Simulation summary

When SiFI2 adsorbed on the (131) surface of C54-phase TiSi2 with mixed Si/Ti termination (lattice parameters a < b < c) is calculated with rev-vdW-DF2, the shortest bond from adsorbate Si to surface Ti is 2.53 Å, the shortest bond from adsorbate Si to surface Si is 2.84 Å, the shortest bond from adsorbate I to surface Ti is 2.72 Å, the F-Si bond length within the adsorbate is 1.62 Å and the longest Si-I bond length within the adsorbate is 2.91 Å.
We ran rev-vdW-DF2 on SiClI2* on Si-terminated TiSi(210) (cell axes b < c < a) (remark: some starts fell apart, so it may be short-lived) and found that its shortest bond from adsorbate Si to surface Ti is 2.50 Å, its shortest bond from adsorbate I to surface Ti is 2.84 Å, its Cl-Si bond length within the adsorbate is 2.11 Å and its longest Si-I bond length within the adsorbate is 2.73 Å.
When SiCl2 adsorbed on bare TiN(100) (coverage 0.86 per nm², intact) is calculated with rev-vdW-DF2, the shortest bond from adsorbate Si to surface Ti is 2.49 Å.
When the SiH3CH3 adsorbate on the Si/Ti-terminated Ti5Si3(0001) facet is calculated with rev-vdW-DF2 (remark: the program warned about an electronic state), the shortest bond from adsorbate Si to surface Ti is 2.61 Å, the shortest bond from adsorbate H to surface Ti is 1.85 Å, the C-H bond length within the adsorbate is 1.10 Å, the C-Si bond length within the adsorbate is 1.88 Å and the Si-H bond length within the adsorbate is 1.66 Å.